* gas-phase dissociation SiCl3(iPr-amd)⁻ → SiCl2(iPr-amd) + Cl⁻, iPr-amd: N,N'-diisopropylacetamidinato: ωB97M-V//ωB97X-D3(BJ) (remark: not checked against measurements) energy change on dissociation at 0 K 1.37 eV
* HfZrO4 (space group Pc), Rh on Hf's site, net spin 2 μB at charge +1 and 1 μB at charge 0: DFT (r2SCAN) (remark: such values missed their lab check) ΔE<sub>rel</sub> at q = +1, initial geometry q = 0 0.73 eV, HR factor, q = +1, starting at the q = 0 geometry 19, effective vibrational energy ħΩ of the charge +1 state along the +1/0 configuration coordinate 29 meV, ΔE<sub>rel</sub> at q = 0, initial geometry q = +1 0.83 eV, HR factor, q = 0, starting at the q = +1 geometry 22, effective vibrational energy ħΩ of the charge 0 state along the +1/0 configuration coordinate 29 meV
* the reaction ZrF4(g) + 4/3 Si3H8(g) → ZrSi2(s) + 2 SiF2(g) + 16/3 H2(g): rev-vdW-DF2 (remark: this method missed its lab check, putting depositions too far uphill) reaction energy (electronic) 1.55 eV, reaction free energy ΔG(T = 200 °C, p<sub>i</sub> = 1 bar for each gas) -1.30 eV, reaction free energy ΔG(T = 300 °C, p<sub>i</sub> = 1 bar for each gas) -1.83 eV, reaction free energy ΔG(T = 400 °C, p<sub>i</sub> = 1 bar for each gas) -2.37 eV
* Au (space group Fm-3m, No. 225), vacancy-mediated chromium diffusion, occupying the Au lattice site, associated with a missing Au atom: PBEsol on r²SCAN geometries (remark: not checked against measurements) 3D migration barrier 1.02 eV, energy of the highest solute–vacancy exchange transition state above the lowest-energy solute–vacancy pair 1.02 eV, solute–vacancy binding energy (positive = attractive) 0.01 eV
* amorphous HfO<sub>2</sub> with 6.7 F atoms/nm², N atom (bonded to 2 H and N, and to Hf of the surface; one of 2 alike) of intact adsorbed N2H4, coverage 0.84 × 10¹⁴ cm⁻²: r²SCAN+rVV10 (remark: one small patch, and a learned potential made the glass; the surface is metastable, as it has a lower form; a bond of the surface opens) N–H bond length 1.02 Å, bond distance R(N–N) 1.46 Å, nitrogen–hafnium bond distance to the surface 2.46 Å, height along the surface normal, measured from the adsorbate-free slab's topmost heavy atom -0.7 Å
* F-decorated V_O near the interface between the (001) face of monoclinic HfO<sub>2</sub> and amorphous SiO<sub>2</sub>, interface 1, 0.7 Å deep in the monoclinic HfO<sub>2</sub>: hybrid DFT (HSE06) (remark: one site in one model; its rebonding leaves an atom further out short of a bond; this method missed its lab check) isotropic Si-29 hyperfine coupling constant of the atom with the largest spin density, charge state 0 -1244.8 MHz
* initially bare GaN(10-10), after replacing 2 N by 3 O at 6.1 places per nm², 0.99 nm² supercell: r²SCAN+rVV10 pre-modification mean Bader charge of surface Ga that becomes bonded to 1 added O 1.64 e, mean atoms-in-molecules (AIM) Bader charge after the modification for surface Ga having 1 added O in its coordination shell 1.74 e, pre-modification average Ga–N back-bond distance (bonds that remain unbroken) at surface Ga sites that bind 1 added O 1.931 Å, ⟨d(Ga–N)⟩ of the intact back bonds after modification for surface Ga bonded to 1 of the added O atoms 1.941 Å
* monolayer ZrS2 on a polar monolayer of CuGaP2Se6, √3×√3 on 1×1 cells, rotated by 30°, the polar layer strained to fit, the polar layer's dipole towards ZrS2, which lies on its side with the Cu: rev-vdW-DF2 (remark: not checked against measurements) valence band offset (ZrS<sub>2</sub> VBM minus polar-layer VBM) -0.873 eV, vacuum-aligned VBM of ZrS<sub>2</sub> (vacuum taken below the polar layer) -6.725 eV, CB offset of ZrS<sub>2</sub> measured from the polar layer's CB edge -0.634 eV, conduction band minimum of ZrS<sub>2</sub> relative to the vacuum level below the polar layer -5.600 eV
* surface reaction CH<sub>3</sub>COH_ads → CH<sub>3</sub>CO_ads + H_ads on single-crystal Pt(111): r²SCAN+rVV10//rev-vdW-DF2 (remark: not checked against measurements) energy change of the surface reaction, each species adsorbed on its own -0.23 eV
* bare m-ZrO<sub>2</sub>(-111) surface, ordered monolayer of the phosphonic acid C11H23O3P (R-PO(OH)2 → RPO3H* + H*, R = undec-10-enyl, H* on a surface anion), 2.25 molecules per square nanometre, with 1 in the computational cell: optB88-vdW on rev-vdW-DF2 geometries (remark: this kind of calculation missed its lab check; such changes were mostly too negative; protons moved, so the layer isn't quite the equation's product) surface-dipole contribution to the work function change on coating (vacuum-level step, no band bending) -0.88 eV
* Si(100)-2×1 slab with the dangling bond of every dimer atom saturated by one H, reaction Si-H* + SiH3(NMe2) → Si-SiH3* + HNMe2 (ligand exchange on a hydrogen-ended surface), cell area 1.18 nm²: r²SCAN+rVV10 ZPE(TS) − ZPE(adsorbed reactants) 0.11 eV, ΔE<sub>ZPE</sub> of the TS, referenced to infinitely separated reactants 0.13 eV, ΔZPE_ads (pre-reaction state) 0.02 eV, change in zero-point energy from isolated reactants to isolated products 0.07 eV
* Cu2O (space group Pn-3m), Ni migration by the interstitial mechanism, path: the lowest for long-range travel, charge +1: hybrid DFT (HSE06) (remark: a rival form or path lies close; not checked against measurements) activation volume for migration (positive when the barrier increases with pressure) -6.9 Å^3
* amorphous InZnO_x (In/Zn = 1/3), Zn atom (bonded to 5 O; 3.64 Å from the defect) at interstitial H (charge -1; as H on metal; nearest metals Zn at 1.6 Å, Zn at 1.7 Å, Zn at 2.7 Å, In at 2.9 Å and Zn at 3.2 Å): LAK on r²SCAN geometries (remark: such values missed their lab check; a learned potential made the glass; usually not the lowest form at this charge; includes a lasting rearrangement of the glass) ⁶⁷Zn quadrupolar coupling constant C_Q 29.3 MHz
* A-La<sub>2</sub>O<sub>3</sub>, nitrogen-on-oxygen substitution neighboring a nitrogen-on-oxygen substitution (NO–NO), charge -1, spin 1/2, on the O site with 6 La at a mean 2.73 Å and the O site with 4 La at a mean 2.39 Å, about Cs symmetry, nucleus: N with 4 La at 2.34 to 2.39 Å, part of the defect, 3.12 Å from the atom with the most spin: hybrid DFT (HSE06) (remark: this charge is never the stable one) ¹⁴N isotropic hyperfine coupling constant 2.98 MHz, axial part b of the ¹⁴N hyperfine interaction (A∥ = a<sub>iso</sub> + 2b) 2.88 MHz, ¹⁴N quadrupole coupling constant e²qQ/h 0.79 MHz, EFG asymmetry parameter η 0.29, N↑ − N↓ in the atom's Voronoi cell 0.055 electrons, PAW-sphere s spin population of the atom 0.002 electrons
* unmodified silver (111), ordered monolayer of the alcohol C8H18O (R-OH → RO* + ½ H2, R = octyl), 5.56 molecules per square nanometre, with 2 in the computational cell: BEEF-vdW on rev-vdW-DF2 geometries (remark: not checked against measurements) ΔE<sub>rxn</sub> per molecule (vs uncoated surface + gas, negative if favourable) 0.22 eV, φ (uncoated substrate) 4.65 eV
* SiO<sub>2</sub>/Si(110) interface, O atom (bonded to 2 Si at 1.61 to 1.62 Å with an angle of 141°; 2.0 Å from the defect's centre; 1.8 Å into the amorphous SiO2 from the interface) at a Si dangling bond (backed by two O and one Si) with added F (charge 0; 1.7 Å into the amorphous SiO2 from the interface) in a stack: hybrid DFT (HSE06) (remark: one small model of the interface) oxygen partial atomic charge (IAO scheme, ground state) -0.91 e
* InP (space group F-43m, No. 216), periodically ordered alloy containing 1 Bi_P per 8 P lattice sites, In<sub>8</sub>P<sub>7</sub>Bi (F-43m), uncharged cell, stretched in the [111] direction with all other strains free to relax: DFT-PBEsol Cauchy stress at 15% tensile strain 10.4 GPa, Cauchy stress at 16% tensile strain 10.5 GPa, Cauchy stress at 17.5% tensile strain 10.3 GPa, Cauchy stress at 20% tensile strain 6.44 GPa
* MgZn<sub>7</sub>Se<sub>8</sub> (space group F-43m, No. 216), tungsten-on-zinc substitution (WZn), alloy with ordered site occupancy, 4b crystallographic site with 4 adjacent selenium atoms, 2.47 Å away on average: r²SCAN with HSE06 band edges (remark: spin-orbit coupling matters here, and is left out; less sure for a partly filled d or f shell; the host's gap may be too narrow) charge-state transition level (2+/+) referenced to the VBM 1.38 eV, charge-state transition level (2+/+) under the CBM 1.12 eV, charge-state transition level (+/0) referenced to the VBM 2.02 eV, charge-state transition level (+/0) under the CBM 0.48 eV
* amorphous InZnO_x (In/Zn = 1/5), O atom (bonded to 4 Zn; 3.85 Å from the defect) at an O vacancy holding two H (charge +2; as one H on metal and a hydroxyl; the missing O was bonded to 2 In and 2 Zn; nearest metals Zn at 1.8 Å, In at 2.4 Å, In at 2.4 Å, Zn at 2.8 Å and Zn at 3.6 Å): DFT (r2SCAN) (remark: not checked against measurements; a learned potential made the glass; without the cell's charged background, about 0.2 eV higher per unit of positive charge; with the core hole its sign may differ) O 1s binding energy shift in the initial-state approximation, relative to the O mean in the pristine film -0.33 eV, initial-state oxygen 1s core-electron binding energy minus that of the same atom without the defect 0.09 eV
* amorphous InZnO_x (In/Zn = 5/1), O atom (bonded to 4 In; 3.04 Å from the defect) at an O vacancy with one H 2.8 Å away (charge -1; as H on metal; the missing O was bonded to 2 In and 1 Zn; the metals nearest to the vacant site are In at 1.8 Å, Zn at 1.9 Å, In at 2.5 Å, Zn at 2.7 Å and In at 3.6 Å): DFT (r2SCAN) (remark: not checked against measurements; a learned potential made the glass; it may ionize in a larger cell; metals trap two of the electrons, and in HSE06 such forms are almost never as stable as charge +1; without the cell's charged background, about 0.2 eV higher per unit of positive charge; with the core hole its sign may differ) O 1s binding energy shift in the initial-state approximation, relative to the O mean in the pristine film -0.01 eV, initial-state oxygen 1s core-electron binding energy minus that of the same atom without the defect -0.04 eV
* interstitial hydrogen near the interface of an Al<sub>2</sub>O<sub>3</sub> layer on As-terminated GaAs(001), in GaAs, 1.0 Å from interface 2 (lower As-terminated GaAs(001) face/Al<sub>2</sub>O<sub>3</sub>), bonded to 1 As for q = +1 and 1 As for q = -1: TASK (remark: one site in one model; the same calculation in HSE06 missed its lab check) effective U for charge state 0 -0.72 eV
* Al<sub>7</sub>BN<sub>8</sub> (space group Cm, No. 8), silver-on-aluminum substitution (AgAl), alloy with ordered site occupancy, 4b crystallographic site with 4 adjacent nitrogen atoms, 1.90 Å away on average: hybrid DFT (HSE06) lower limit of the stable charge states -2 e
* reaction RhO(EtCp)* → Rh(EtCp)* + O* on Rh(100): rev-vdW-DF2 (remark: this method puts whole depositions too far uphill; a bond is so stretched that an adsorbate may be little more than its pieces) energy change of the surface reaction, each species adsorbed on its own -0.08 eV
* β-Ga2O3 (space group C2/m), Mo on Ga's site, tetrahedral Ga site, charge +1, 2 unpaired electrons, no free-carrier scattering, 1e20 defects/cm³, averaged over directions: HSE06 (partly with r²SCAN force constants) + T-matrix and Boltzmann transport (remark: the same calculation in r2SCAN missed its lab check on dopants that give free carriers; the defect's scattering is probably a little low; leaves out scattering by the defect's spin or reorientation; probably a little high, from the phonon mesh) loss of lattice thermal conductivity (LTC) at 300 K 28 %, defect contribution to the thermal resistivity at 300 K 24 m K/kW
* reaction Ir(hfac)(CO)2(g) + 4 CH3CH(CH3)OH(g) → Ir(s) + 4 CH3C(CH3)O(g) + 3/2 C2H2(g) + 4 CO(g) + 6 HF(g), hfac: hexafluoroacetylacetonate: r²SCAN+rVV10//rev-vdW-DF2 (remark: this method missed its lab check, putting depositions too far uphill) reaction energy (electronic) 7.55 eV, reaction free energy ΔG(T = 200 °C, p<sub>i</sub> = 1 bar for each gas) -1.41 eV, reaction free energy ΔG(T = 300 °C, p<sub>i</sub> = 1 bar for each gas) -3.08 eV, reaction free energy ΔG(T = 400 °C, p<sub>i</sub> = 1 bar for each gas) -4.75 eV
* MoP (space group P-6m2, No. 187), Zn impurity, element-rich limits at μ<sub>i</sub> = μ<sub>i</sub>(pure element) or where a vacancy formation energy reaches zero, other compounds neglected: DFT (r2SCAN) (remark: this method missed its lab check; this route is in doubt) Q (V_Mo mechanism, equilibrium, Mo-rich, from the most stable site) 7.90 eV, activation energy for Mo-vacancy-mediated diffusion at equilibrium under P-rich conditions, referenced to the most stable site 4.47 eV
* Zn atom dissolved interstitially in amorphous SiBCN with 8% H content, charge state +2, E<sub>F</sub> at midgap, averaged over the lowest-energy site of each cell: DFT (r2SCAN) (remark: not checked against measurements; the glass is a bond-switching model; charge or spin leaves the guest in some cells; the guest binds to a flaw of the glass in some cells; the glass settled further in some cells) E<sub>sol</sub> (ref. bulk Zn) 1.20 eV, solution energy relative to an isolated Zn atom -0.27 eV
* bilayer of WSiGeN4 (N-Si-N-W-N-Ge-N from the bottom) on MoSi2N4 sliding from AbBcBbA BaAcAaB to AbBcBbA CbBaBbC stacking, registry given bottom first, anions in caps, strained to a shared lattice constant a: r²SCAN+rVV10 (remark: not checked against measurements) lattice constant a 2.917 Å, biaxial strain in the MoSi<sub>2</sub>N<sub>4</sub> layer 0.9 %, biaxial strain of the WSiGeN4 (N-Si-N-W-N-Ge-N from the bottom) layer -0.94 %, absolute electrostatic potential step across an isolated WSiGeN<sub>4</sub> layer on this lattice 0.557 V, change in the potential step ΔV = V(vacuum above) − V(vacuum below) 0.8 mV, 2D ferroelectric polarization (half the magnitude of the out-of-plane dipole change per area on switching) 0.003 pC/m
* amorphous La2Hf2O7, reaction La-O + H2O → La-OH + H-O of one molecule with one La-O bond, at one 2.5 Å bond picked for a low product, with the attacked La bonded to 7 O, and the leaving O to 2 Hf and 1 La at angles of 105° and 108° to the bond: r²SCAN+rVV10 (remark: barely checked against measurements; a learned potential made the glass; other bonds change too; probably about 0.2 eV too low, to judge by coupled cluster on molecules; the search is unsure in glasses with a metal; the attacked bond doesn't fully break; the energy may include a settling of the glass) transition-state energy relative to the gas-phase molecule and pristine glass -0.20 eV
* α-cristobalite SiO<sub>2</sub>(101) with 4.9 OCH<sub>3</sub> per nm², recoil ejection of O from the surface, momentum imparted along the outward normal to O lying 3.31 Å below the uppermost atom and held to the surface by 2 O-Si bonds, 1.63 nm² surface cell at 0 K: PBEsol on r²SCAN geometries (remark: not checked against measurements) unrelaxed binding energy of O (cost of removal as a neutral atom, all atoms fixed) 9.68 eV
* bare amorphous InGaZnO4, reaction SiH(NMe2)3 → SiH(NMe2)2* + NMe2* (dissociative adsorption), 1.16 nm² cell: r²SCAN+rVV10 (remark: one patch of a glass that a learned potential made) change in the outward cell dipole on forming the adsorbed products, relative to the surface before the step 0.85 e Å
* Ni substituting for Cu at the Σ5 (310)[001] symmetric tilt grain boundary in θ-CuAl2, boundary loaded with 1.1 solute atoms per nm²: LAK + Landauer transport (remark: the same calculation in r2SCAN missed its lab check on pure metals' clean boundaries; may include another fault beside the boundary; may not be converged) Δγ<sub>GB</sub> (specific resistance change from the clean GB) 0.011 fΩ m², specific resistance 0.535 fΩ m², mean reflection coefficient for electrons 32.7 %, Landauer conductance per unit cross-sectional area 0.6119 ×10¹⁵ S/m²